At the r²SCAN level, Zr2Ge (Pnma) shows a heat of formation of -0.72 eV per atom.

According to r²SCAN, La2CoN3 (Immm) has a heat of formation of -1.06 eV per atom.

At the r²SCAN level, SrAg2Ga6 (Immm) shows a heat of formation of -0.17 eV per atom.

At the r²SCAN level, cerium magnesium palladium silicide (CeMgPdSi2) (I-4m2, No. 119) shows a heat of formation of -0.78 eV per atom.

According to r²SCAN, the Sc-Co-Al compound ScCo4Al3 (P4/mmm, No. 123) has a heat of formation of -0.46 eV per atom.

According to r2SCAN+U+rVV10, lithium cobalt iodide (Li2CoI4) (I-42m, No. 121) has a heat of formation of -0.89 eV per atom.

At the r²SCAN level, the In-Al compound In5Al (I4/mcm, No. 140) shows a heat of formation of 0.06 eV per atom.

At the r²SCAN level, AuRhSe2 (R-3m) shows a heat of formation of -0.37 eV per atom.

According to r²SCAN, Tl2UTe3O12 (R-3m, No. 166) has a heat of formation of -1.50 eV per atom.

According to r2SCAN+U, potassium magnesium vanadium fluoride (KMgVF6) (Imma, No. 74) has a heat of formation of -3.40 eV per atom.

According to r²SCAN, actinium protactinium tin nitride (Ac2PaSnN5) (Cmc21, No. 36) has a heat of formation of -1.21 eV per atom.

At the r2SCAN+rVV10 level, Sr2MnZrSe5 (Cmc21) shows a heat of formation of -1.77 eV per atom.

At the r2SCAN+rVV10 level, Ti(SO4)2·2H2O (P21/c, No. 14) shows a heat of formation of -1.65 eV per atom.

According to r²SCAN, MoZn3 (P63/mmc) has a heat of formation of -0.02 eV per atom.

At the r2SCAN+rVV10 level, C17H13IN2O2Pd (P-1, No. 2) shows a heat of formation of -0.10 eV per atom.

At the r²SCAN level, the Mo-Mn-Pt compound MoMn2Pt9 (P4/mmm, No. 123) shows a heat of formation of -0.44 eV per atom.